Simulation summary

Calculations on an ordered monolayer of the phosphonic acid C8H19O3P (R-PO(OH)2 → RPO3H* + ½ H2, R = octyl) on adsorbate-free Cu(111) surface (5.21 molecules per nm², 2 per cell) with optB88-vdW on rev-vdW-DF2 geometries (remark: not checked against measurements) yield a grafting energy per molecule from the vapour onto the ungrafted surface (favourable when negative) of -2.27 eV.